Calculated properties

PuNi3-type YIr3 was studied in r²SCAN, where its modulus of rigidity (G) equals 41 GPa and its Young's modulus equals 117 GPa. GdZrN2 (R-3m, No. 166) was studied in PBE, where its modulus of rigidity (G) equals 138.6 GPa and its Young's modulus equals 337 GPa.